Relaxed structures from a DFT study of O on Ge's site at the coherent twin boundary on (111) in Ge (Fd-3m)

They can include metastable forms and reference structures, such as a clean host or a free molecule. Learned potentials proposed many of the starting structures, and made any amorphous part.

A guest at one site (Ge239O), relaxed in r2SCAN:
240
Lattice="12.042 -6.9525 0 0 13.9049 0 0 0 32.7976" pbc="T T T"
Ge 10.061 3.531 0.003
Ge 1.983 10.483 0.003
Ge -0.001 0.293 0.286
Ge 10.042 -3.482 2.394
Ge 3.799 -0.025 2.449
Ge 7.96 -0.029 2.44
Ge 10.043 3.386 2.447
Ge 2.002 3.47 2.394
Ge 6.018 3.457 2.439
Ge 0.002 6.9 2.434
Ge 4.085 6.923 2.439
Ge 8.245 6.927 2.449
Ge 2 10.339 2.447
Ge 6.025 10.408 2.44
Ge 0.001 2.132 2.905
O 0.001 13.059 2.999
Ge 8.059 -4.65 3.241
Ge 5.896 -1.175 3.248
Ge 10.01 -1.181 3.246
Ge 3.985 2.303 3.242
Ge 2.036 5.772 3.246
Ge 6.149 5.778 3.249
Ge 8.009 2.283 3.269
Ge 0.001 9.19 3.265
Ge 4.034 9.235 3.269
Ge 10.298 5.642 3.356
Ge 1.747 12.595 3.357
Ge 0 2.19 5.476
Ge 6.006 -1.193 5.701
Ge 10.034 -1.205 5.694
Ge 4.004 2.28 5.696
Ge 8.023 2.272 5.72
Ge 2.009 5.747 5.694
Ge 6.036 5.761 5.702
Ge 0 9.228 5.721
Ge 4.018 9.224 5.72
Ge 8.039 9.232 5.696
Ge 10.055 5.738 5.783
Ge 1.988 12.69 5.784
Ge 0.001 4.527 6.42
Ge 8.023 -2.355 6.516
Ge 1.982 1.13 6.501
Ge 6.008 1.123 6.531
Ge 10.039 1.113 6.535
Ge 4.022 4.598 6.516
Ge 8.024 4.589 6.542
Ge 2.005 8.066 6.535
Ge 6.035 8.076 6.531
Ge 10.062 8.082 6.501
Ge 4.02 11.541 6.543
Ge 0.001 11.526 6.611
Ge 0.001 4.575 8.936
Ge 8.023 -2.343 8.997
Ge 1.993 1.136 8.99
Ge 6.016 1.131 9.009
Ge 10.035 1.124 9.012
Ge 4.021 4.61 8.997
Ge 8.032 4.604 9.019
Ge 2.008 8.076 9.012
Ge 6.028 8.083 9.009
Ge 10.05 8.089 8.99
Ge 4.012 11.557 9.019
Ge 0.001 11.542 9.068
Ge 6.019 -1.186 9.833
Ge 10.046 -1.202 9.803
Ge 0 2.291 9.833
Ge 4.005 2.291 9.82
Ge 8.026 2.284 9.834
Ge 1.996 5.75 9.804
Ge 6.023 5.766 9.833
Ge 10.033 5.773 9.838
Ge 4.016 9.237 9.834
Ge 8.036 9.243 9.82
Ge 2.009 12.726 9.838
Ge 0 9.222 9.854
Ge 6.023 -1.178 12.287
Ge 10.044 -1.186 12.269
Ge 0.001 2.301 12.289
Ge 4.011 2.298 12.279
Ge 8.029 2.296 12.289
Ge 2 5.766 12.269
Ge 6.021 5.775 12.287
Ge 10.032 5.781 12.292
Ge 0.001 9.242 12.303
Ge 4.015 9.249 12.289
Ge 8.033 9.251 12.279
Ge 2.012 12.733 12.292
Ge 10.035 -3.495 13.106
Ge 4.018 -0.015 13.109
Ge 8.035 -0.023 13.097
Ge 2.007 3.458 13.106
Ge 6.019 3.457 13.103
Ge 10.035 3.46 13.106
Ge 0 6.925 13.108
Ge 4.007 6.929 13.097
Ge 8.025 6.938 13.109
Ge 2.008 10.412 13.105
Ge 6.024 10.409 13.103
Ge 0 13.889 13.107
Ge 10.035 -3.483 15.566
Ge 4.017 -0.005 15.567
Ge 8.033 -0.01 15.559
Ge 2.008 3.469 15.566
Ge 6.02 3.469 15.563
Ge 10.035 3.47 15.564
Ge 0.001 6.94 15.566
Ge 4.011 6.943 15.559
Ge 8.027 6.947 15.567
Ge 2.008 10.422 15.564
Ge 6.023 10.421 15.563
Ge 0.001 13.899 15.565
Ge 8.029 -2.323 16.387
Ge 2.007 1.153 16.386
Ge 6.025 1.152 16.383
Ge 10.036 1.152 16.382
Ge 0 4.626 16.389
Ge 4.013 4.629 16.387
Ge 8.027 4.629 16.383
Ge 2.006 8.105 16.382
Ge 6.017 8.105 16.383
Ge 10.034 8.105 16.386
Ge 0 11.582 16.383
Ge 4.015 11.582 16.383
Ge 10.035 -5.789 18.844
Ge 4.015 -2.312 18.842
Ge 8.029 -2.311 18.846
Ge 2.007 1.163 18.844
Ge 6.024 1.164 18.842
Ge 10.036 1.164 18.842
Ge 0 4.639 18.847
Ge 4.013 4.641 18.846
Ge 8.028 4.64 18.842
Ge 2.007 8.117 18.842
Ge 6.018 8.116 18.842
Ge 0 11.593 18.842
Ge 8.026 -4.629 19.661
Ge 2.007 -1.154 19.662
Ge 6.02 -1.152 19.664
Ge 10.036 -1.151 19.666
Ge -0.001 2.322 19.664
Ge 4.015 2.323 19.661
Ge 8.029 2.325 19.663
Ge 2.005 5.802 19.666
Ge 6.021 5.8 19.664
Ge 10.034 5.799 19.662
Ge -0.001 9.277 19.662
Ge 4.012 9.277 19.663
Ge 8.028 -4.617 22.116
Ge 2.007 -1.143 22.119
Ge 6.019 -1.141 22.12
Ge 10.038 -1.137 22.123
Ge 0.001 2.334 22.12
Ge 4.015 2.335 22.117
Ge 8.03 2.335 22.12
Ge 2.005 5.816 22.123
Ge 6.024 5.812 22.12
Ge 10.036 5.809 22.118
Ge 0.001 9.29 22.119
Ge 4.013 9.288 22.12
Ge 6.02 -3.459 22.941
Ge 10.034 -3.456 22.938
Ge 0 0.016 22.941
Ge 4.01 0.019 22.942
Ge 8.026 0.018 22.941
Ge 2.008 3.497 22.938
Ge 6.022 3.494 22.942
Ge 10.036 3.494 22.948
Ge 4.016 6.971 22.941
Ge 8.032 6.971 22.942
Ge 2.005 10.447 22.948
Ge 0 6.98 22.955
Ge 6.019 -3.447 25.42
Ge 10.035 -3.442 25.415
Ge 0 0.028 25.421
Ge 4.007 0.031 25.422
Ge 8.025 0.03 25.42
Ge 2.008 3.51 25.416
Ge 6.023 3.506 25.421
Ge 10.036 3.507 25.431
Ge 0 7.001 25.441
Ge 4.017 6.983 25.42
Ge 8.035 6.984 25.422
Ge 2.007 10.459 25.431
Ge 8.032 -4.601 26.243
Ge 6.016 -1.126 26.237
Ge 10.036 -1.122 26.24
Ge 8.027 2.347 26.249
Ge 0.001 2.351 26.23
Ge 4.013 2.351 26.243
Ge 2.009 5.83 26.24
Ge 6.029 5.827 26.237
Ge 4.017 9.299 26.249
Ge 2.004 -1.128 26.254
Ge 10.041 5.825 26.254
Ge 0.001 9.326 26.286
Ge 8.031 -4.59 28.699
Ge 2 -1.118 28.715
Ge 6.007 -1.118 28.689
Ge 10.035 -1.115 28.693
Ge 0 2.362 28.681
Ge 4.01 2.362 28.7
Ge 8.024 2.353 28.706
Ge 2.006 5.837 28.693
Ge 6.034 5.834 28.689
Ge 10.041 5.834 28.716
Ge 4.019 9.305 28.705
Ge 0 9.353 28.763
Ge 10.047 -5.749 29.508
Ge 4.01 -2.282 29.523
Ge 8.018 -2.266 29.498
Ge 1.996 1.203 29.507
Ge 6.011 1.196 29.52
Ge 10.036 1.202 29.523
Ge 0.001 4.677 29.505
Ge 4.025 4.687 29.498
Ge 8.034 4.671 29.523
Ge 6.033 8.148 29.52
Ge 2.008 8.154 29.523
Ge 0.001 11.692 29.63
Ge 8.002 -2.242 31.946
Ge 4.04 4.71 31.946
Ge 10.053 -5.725 31.968
Ge 4 -2.281 31.982
Ge 1.985 1.227 31.968
Ge 5.992 1.2 31.981
Ge 10.042 1.209 31.978
Ge 0 4.664 31.958
Ge 8.041 4.671 31.981
Ge 2.001 8.16 31.977
Ge 6.05 8.153 31.981
Ge 0 11.8 32.149
Ge 9.991 -3.404 32.746
Ge 2.052 3.548 32.746
Ge 6.02 -3.432 32.782
Ge 3.972 0.04 32.789
Ge 8.012 0.061 32.785
Ge 6.024 3.519 32.782
Ge 0.001 6.977 32.778
Ge 4.033 7.014 32.784
Ge 8.071 6.992 32.79

A guest at one site (Ge239O), relaxed in r2SCAN:
240
Lattice="12.042 -6.9525 0 0 13.9049 0 0 0 32.7976" pbc="T T T"
Ge 10.125 -3.564 0.013
Ge 6.043 -3.488 0.003
Ge 3.894 -0.032 0.013
Ge 8.029 0 -0.002
Ge 1.919 3.388 0.013
Ge 6.001 3.465 0.003
Ge 10.067 3.599 0.014
Ge 8.15 6.918 0.014
Ge 0.001 6.977 0.003
Ge 4.014 6.953 -0.002
Ge 1.976 10.551 0.013
Ge 12.04 6.951 2.212
Ge 6.028 -3.481 2.459
Ge 10.074 -3.504 2.475
Ge 3.97 -0.02 2.475
Ge 8.028 0 2.455
Ge 1.968 3.448 2.475
Ge 6.014 3.472 2.459
Ge 10.039 3.524 2.476
Ge 8.072 6.932 2.476
Ge 0 6.961 2.459
Ge 4.013 6.952 2.455
Ge 2.003 10.476 2.475
Ge 8.041 -4.642 3.261
Ge 6.01 -1.156 3.258
Ge 10.038 -1.169 3.258
Ge 1.925 -1.111 3.286
Ge 0.001 2.223 3.286
Ge 4.003 2.311 3.261
Ge 8.037 2.326 3.258
Ge 2.004 5.783 3.258
Ge 6.033 5.798 3.258
Ge 10.118 5.842 3.289
Ge 0.001 9.285 3.261
Ge 4.007 9.278 3.258
Ge 8.032 -4.638 5.718
Ge 1.999 -1.156 5.734
Ge 6.017 -1.159 5.717
Ge 10.036 -1.162 5.717
Ge -0.001 2.31 5.734
Ge 4.008 2.314 5.718
Ge 8.029 2.32 5.717
Ge 2.004 5.79 5.717
Ge 6.024 5.794 5.717
Ge 10.04 5.797 5.736
Ge -0.001 9.275 5.718
Ge 4.011 9.272 5.717
Ge 4.011 -2.316 6.542
Ge 8.027 -2.318 6.536
Ge 6.021 1.16 6.536
Ge 10.037 1.158 6.536
Ge 0 4.632 6.542
Ge 4.015 4.634 6.536
Ge 8.03 4.636 6.543
Ge 2.006 8.111 6.536
Ge 6.021 8.113 6.536
Ge 10.036 -5.794 6.557
Ge 2.006 1.158 6.556
Ge 0 11.589 6.557
Ge 10.033 -5.792 9.03
Ge 4.017 -2.319 9.02
Ge 8.028 -2.317 9.016
Ge 2.01 1.16 9.029
Ge 6.022 1.159 9.016
Ge 10.035 1.158 9.016
Ge 0 4.638 9.021
Ge 4.015 4.636 9.016
Ge 8.025 4.634 9.021
Ge 2.007 8.111 9.016
Ge 6.021 8.111 9.016
Ge 0 11.585 9.03
Ge 8.024 -4.634 9.843
Ge 2.008 -1.16 9.844
Ge 6.021 -1.159 9.84
Ge 10.033 -1.159 9.84
Ge -0.001 2.319 9.845
Ge 4.016 2.319 9.843
Ge 8.027 2.316 9.841
Ge 2.007 5.794 9.84
Ge 6.019 5.794 9.841
Ge 10.032 5.792 9.844
Ge -0.001 9.266 9.843
Ge 4.013 9.268 9.84
Ge 8.026 -4.633 12.297
Ge 2.008 -1.159 12.297
Ge 6.022 -1.158 12.295
Ge 10.035 -1.159 12.295
Ge 0.001 2.319 12.297
Ge 4.017 2.319 12.297
Ge 8.029 2.317 12.295
Ge 2.008 5.794 12.295
Ge 6.021 5.795 12.295
Ge 10.035 5.793 12.297
Ge 0 9.268 12.297
Ge 4.014 9.269 12.295
Ge 6.019 -3.476 13.113
Ge 10.034 -3.476 13.113
Ge 0 0 13.113
Ge 4.014 0 13.113
Ge 8.028 0 13.114
Ge 2.008 3.476 13.113
Ge 6.022 3.477 13.114
Ge 10.035 3.475 13.113
Ge 0 6.951 13.114
Ge 4.014 6.952 13.114
Ge 8.027 6.953 13.113
Ge 2.006 10.428 13.113
Ge 6.021 -3.476 15.57
Ge 10.035 -3.476 15.57
Ge 0 0 15.57
Ge 4.015 0 15.57
Ge 8.028 0 15.57
Ge 2.008 3.476 15.57
Ge 6.022 3.477 15.57
Ge 10.035 3.476 15.57
Ge 0 6.952 15.57
Ge 4.014 6.952 15.57
Ge 8.028 6.953 15.57
Ge 2.007 10.428 15.57
Ge 10.035 -5.794 16.388
Ge 4.013 -2.318 16.388
Ge 8.027 -2.318 16.388
Ge 2.007 1.158 16.388
Ge 6.021 1.158 16.388
Ge 10.034 1.158 16.388
Ge -0.001 4.634 16.388
Ge 4.014 4.635 16.388
Ge 8.028 4.635 16.388
Ge 2.007 8.111 16.388
Ge 6.02 8.111 16.388
Ge 0 11.587 16.388
Ge 10.035 -5.794 18.846
Ge 4.015 -2.318 18.845
Ge 8.029 -2.317 18.845
Ge 2.007 1.159 18.846
Ge 6.021 1.158 18.845
Ge 10.034 1.159 18.845
Ge 0 4.636 18.845
Ge 4.013 4.635 18.845
Ge 8.027 4.634 18.845
Ge 2.008 8.111 18.845
Ge 6.021 8.11 18.845
Ge 0 11.587 18.846
Ge 8.027 -4.635 19.661
Ge 2.007 -1.16 19.662
Ge 6.021 -1.16 19.663
Ge 10.035 -1.158 19.663
Ge -0.001 2.318 19.662
Ge 4.014 2.317 19.661
Ge 8.026 2.317 19.663
Ge 2.006 5.794 19.663
Ge 6.02 5.792 19.663
Ge 10.033 5.793 19.662
Ge -0.001 9.269 19.661
Ge 4.015 9.269 19.663
Ge 8.027 -4.634 22.115
Ge 2.01 -1.16 22.117
Ge 6.024 -1.16 22.118
Ge 10.036 -1.156 22.118
Ge 0.001 2.32 22.117
Ge 4.016 2.319 22.115
Ge 8.026 2.317 22.118
Ge 2.007 5.796 22.118
Ge 6.02 5.793 22.118
Ge 10.033 5.793 22.117
Ge 0.001 9.268 22.115
Ge 4.017 9.269 22.118
Ge 6.022 -3.478 22.944
Ge 10.032 -3.474 22.935
Ge 0 0 22.929
Ge 4.017 0.001 22.936
Ge 8.028 0 22.941
Ge 2.01 3.478 22.936
Ge 6.02 3.475 22.944
Ge 10.034 3.472 22.935
Ge 0 6.954 22.944
Ge 4.014 6.952 22.941
Ge 8.024 6.954 22.935
Ge 2.007 10.425 22.936
Ge 6.026 -3.479 25.425
Ge 10.031 -3.469 25.412
Ge 0 0 25.404
Ge 4.022 0 25.412
Ge 8.029 0 25.419
Ge 2.011 3.483 25.412
Ge 6.017 3.474 25.425
Ge 10.031 3.469 25.412
Ge 0 6.957 25.425
Ge 4.014 6.953 25.419
Ge 8.021 6.952 25.412
Ge 2.011 10.422 25.412
Ge 8.037 -4.639 26.247
Ge 2.014 -1.162 26.21
Ge 6.027 -1.161 26.246
Ge 10.036 -1.153 26.246
Ge 0.001 2.325 26.21
Ge 4.007 2.313 26.247
Ge 8.025 2.315 26.246
Ge 2.009 5.8 26.246
Ge 6.017 5.792 26.246
Ge 10.03 5.791 26.21
Ge 0.001 9.279 26.247
Ge 4.02 9.268 26.246
Ge 8.035 -4.639 28.709
Ge 2.014 -1.162 28.655
Ge 6.025 -1.164 28.703
Ge 10.037 -1.153 28.703
Ge 0.001 2.325 28.655
Ge 4.009 2.315 28.709
Ge 8.023 2.316 28.703
Ge 2.005 5.799 28.703
Ge 6.018 5.79 28.703
Ge 10.029 5.79 28.655
Ge 0 9.278 28.709
Ge 4.02 9.269 28.703
Ge 10.065 -5.81 29.479
Ge 4.014 -2.317 29.511
Ge 8.039 -2.322 29.525
Ge 1.981 1.144 29.477
Ge 6.013 1.153 29.525
Ge 10.036 1.17 29.525
Ge 0.001 4.634 29.512
Ge 4.005 4.631 29.525
Ge 8.03 4.636 29.511
Ge 2.008 8.123 29.525
Ge 6.032 8.106 29.525
Ge 0.001 11.621 29.479
Ge 10.279 -5.934 31.928
O 0.005 0.003 31.926
Ge 1.766 1.02 31.925
Ge 0.001 11.869 31.928
Ge 8.082 -2.371 31.982
Ge 4.033 -2.328 31.969
Ge 5.948 1.14 31.981
Ge 10.056 1.233 31.982
Ge 3.961 4.581 31.981
Ge 8.009 4.624 31.968
Ge 0 4.657 31.969
Ge 6.096 8.092 31.982
Ge 1.988 8.185 31.982

A guest at one site (Ge239O), relaxed in r2SCAN:
240
Lattice="12.042 -6.9525 0 0 13.9049 0 0 0 32.7976" pbc="T T T"
Ge 10.123 -3.56 0.008
Ge 10.004 3.485 0.016
Ge 8.02 6.921 0.016
Ge 1.979 10.547 0.008
O 11.343 6.549 0.295
Ge 11.899 6.869 2.2
Ge 10.014 -3.477 2.447
Ge 4 -0.001 2.382
Ge 8.004 -0.021 2.437
Ge 12.026 -0.007 2.44
Ge 2 3.464 2.382
Ge 5.993 3.46 2.441
Ge 3.985 6.942 2.437
Ge 1.997 10.411 2.447
Ge 6.007 10.418 2.44
Ge 9.99 3.441 2.46
Ge 7.976 6.931 2.46
Ge 12.025 -4.69 3.127
Ge 1.951 12.759 3.127
Ge 5.987 -1.168 3.246
Ge 3.984 2.3 3.247
Ge 1.982 5.769 3.246
Ge 9.973 5.758 3.248
Ge 10.016 -1.161 3.258
Ge 7.988 2.288 3.267
Ge 12.021 2.308 3.257
Ge 5.975 5.774 3.267
Ge 4.003 9.254 3.258
Ge 8.01 9.256 3.257
Ge 12.026 -4.695 5.626
Ge 1.948 12.762 5.626
Ge 5.996 -1.167 5.698
Ge 10.014 -1.172 5.707
Ge 3.995 2.306 5.7
Ge 8.005 2.299 5.717
Ge 12.023 2.305 5.708
Ge 1.988 5.775 5.698
Ge 5.993 5.783 5.717
Ge 10.018 5.784 5.705
Ge 3.993 9.258 5.707
Ge 8.008 9.259 5.708
Ge 12.023 -2.361 6.482
Ge 8.004 -2.327 6.526
Ge 1.987 1.147 6.51
Ge 5.996 1.147 6.534
Ge 10.02 1.146 6.534
Ge 3.991 4.62 6.534
Ge 8.006 4.622 6.523
Ge 12.025 4.628 6.516
Ge 1.987 8.095 6.526
Ge 6.002 8.104 6.534
Ge 10.021 8.1 6.516
Ge 3.968 11.592 6.482
Ge 8.012 -2.323 9.004
Ge 12.029 -2.342 8.976
Ge 1.99 1.149 8.995
Ge 6.007 1.151 9.01
Ge 10.024 1.15 9.01
Ge 4.001 4.626 9.01
Ge 8.017 4.629 9.004
Ge 12.033 4.632 8.999
Ge 1.994 8.1 9.004
Ge 6.009 8.106 9.01
Ge 10.028 8.105 8.999
Ge 3.987 11.588 8.976
Ge 12.031 -4.645 9.828
Ge 5.999 -1.169 9.82
Ge 10.028 -1.173 9.818
Ge 3.997 2.308 9.827
Ge 8.015 2.31 9.83
Ge 12.032 2.312 9.825
Ge 1.987 5.78 9.82
Ge 6.009 5.786 9.83
Ge 10.024 5.787 9.825
Ge 3.999 9.27 9.818
Ge 8.018 9.263 9.825
Ge 1.993 12.741 9.828
Ge 12.038 -4.638 12.286
Ge 6.011 -1.165 12.279
Ge 10.034 -1.165 12.278
Ge 4.006 2.313 12.284
Ge 8.022 2.315 12.286
Ge 12.038 2.316 12.283
Ge 1.997 5.788 12.279
Ge 6.016 5.79 12.286
Ge 10.03 5.791 12.283
Ge 4.008 9.272 12.278
Ge 8.025 9.267 12.283
Ge 2.002 12.744 12.286
Ge 10.031 -3.479 13.105
Ge 4.009 -0.003 13.106
Ge 8.023 -0.006 13.096
Ge 12.037 -0.002 13.103
Ge 2.002 3.473 13.106
Ge 6.014 3.472 13.105
Ge 10.03 3.473 13.104
Ge 8.023 6.95 13.104
Ge 12.037 6.949 13.105
Ge 4.006 6.951 13.096
Ge 2.002 10.426 13.105
Ge 6.017 10.425 13.103
Ge 6.024 -3.475 15.563
Ge 10.037 -3.475 15.565
Ge 0.002 0.001 15.564
Ge 4.016 0.001 15.566
Ge 8.03 0 15.559
Ge 2.009 3.478 15.566
Ge 6.021 3.476 15.566
Ge 10.037 3.477 15.564
Ge 0.003 6.954 15.563
Ge 4.015 6.954 15.559
Ge 8.03 6.954 15.564
Ge 2.01 10.43 15.565
Ge 10.038 -5.792 16.385
Ge 4.017 -2.317 16.386
Ge 8.031 -2.315 16.386
Ge 2.009 1.16 16.386
Ge 6.024 1.158 16.386
Ge 10.037 1.159 16.383
Ge 0.002 4.637 16.386
Ge 4.015 4.638 16.386
Ge 8.03 4.636 16.384
Ge 2.011 8.113 16.386
Ge 6.022 8.113 16.383
Ge 0.003 11.589 16.385
Ge 10.045 -5.788 18.845
Ge 4.024 -2.313 18.846
Ge 8.039 -2.31 18.848
Ge 2.016 1.164 18.846
Ge 6.031 1.162 18.848
Ge 10.045 1.163 18.844
Ge 0.009 4.641 18.846
Ge 4.022 4.642 18.848
Ge 8.037 4.64 18.844
Ge 2.019 8.117 18.848
Ge 6.03 8.118 18.844
Ge 0.01 11.593 18.845
Ge 8.038 -4.628 19.663
Ge 2.017 -1.153 19.666
Ge 6.03 -1.156 19.671
Ge 10.047 -1.152 19.672
Ge 0.01 2.324 19.666
Ge 4.023 2.323 19.666
Ge 8.039 2.322 19.664
Ge 2.014 5.801 19.671
Ge 6.031 5.801 19.664
Ge 10.044 5.799 19.664
Ge 0.011 9.276 19.663
Ge 4.026 9.277 19.672
Ge 8.049 -4.624 22.12
Ge 6.038 -1.154 22.13
Ge 2.025 -1.149 22.123
Ge 10.056 -1.146 22.132
Ge 0.018 2.328 22.123
Ge 4.031 2.328 22.124
Ge 8.048 2.326 22.12
Ge 2.019 5.806 22.13
Ge 6.039 5.807 22.12
Ge 10.052 5.804 22.121
Ge 0.02 9.283 22.12
Ge 4.035 9.282 22.132
Ge 0.017 0.01 22.944
Ge 8.044 0.01 22.946
Ge 6.042 3.488 22.938
Ge 10.055 3.486 22.944
Ge 4.03 6.961 22.946
Ge 8.047 6.965 22.944
Ge 6.048 -3.473 22.963
Ge 10.053 -3.467 22.951
Ge 4.031 0.009 22.95
Ge 2.023 3.487 22.95
Ge 0.017 6.974 22.963
Ge 2.024 10.44 22.951
Ge 10.067 -3.463 25.433
Ge 0.024 0.014 25.423
Ge 4.035 0.013 25.431
Ge 8.05 0.012 25.425
Ge 2.029 3.488 25.431
Ge 6.047 3.491 25.415
Ge 10.061 3.49 25.424
Ge 4.035 6.965 25.425
Ge 8.053 6.968 25.424
Ge 2.034 10.45 25.433
Ge 6.064 -3.475 25.453
Ge 0.023 6.989 25.453
Ge 10.06 -1.14 26.25
Ge 4.045 2.336 26.245
Ge 8.054 2.332 26.24
Ge 6.047 5.809 26.24
Ge 10.059 5.808 26.238
Ge 4.042 9.282 26.25
Ge 8.084 -4.635 26.291
Ge 2.027 -1.141 26.26
Ge 6.046 -1.149 26.252
Ge 0.026 2.326 26.26
Ge 2.028 5.811 26.252
Ge 0.028 9.319 26.291
Ge 6.041 -1.153 28.707
Ge 2.036 -1.095 28.718
Ge 10.068 -1.142 28.703
Ge 0.07 2.311 28.717
Ge 4.051 2.339 28.697
Ge 8.057 2.329 28.693
Ge 2.022 5.808 28.707
Ge 6.045 5.813 28.693
Ge 10.048 5.801 28.691
Ge 4.045 9.29 28.703
Ge 8.106 -4.643 28.773
Ge 0.032 9.342 28.773
Ge 4.025 -2.3 29.522
Ge 8.062 -2.306 29.522
Ge 6.055 1.172 29.509
Ge 10.066 1.183 29.519
Ge 0.02 4.636 29.522
Ge 8.043 4.644 29.517
Ge 4.042 4.658 29.509
Ge 2.034 8.135 29.522
Ge 6.057 8.126 29.519
Ge 10.147 -5.836 29.603
Ge 2.078 1.2 29.591
Ge 0.019 11.706 29.604
Ge 8.085 -2.371 31.971
Ge 4.03 -2.264 31.978
Ge 1.818 1.05 32.034
Ge 6.041 1.147 31.96
Ge 10.062 1.166 31.969
Ge 0.054 4.622 31.978
Ge 8.006 4.622 31.975
Ge 4.014 4.658 31.96
Ge 6.041 8.131 31.969
Ge 1.989 8.187 31.971
Ge 11.936 4.85 32.123
Ge 10.169 7.912 32.122
Ge 3.976 0.072 32.727
Ge 2.051 3.408 32.727
Ge 6.029 -3.462 32.785
Ge 8.061 -0.022 32.784
Ge 6.007 3.468 32.782
Ge 0.016 6.953 32.784
Ge 4.011 6.992 32.784
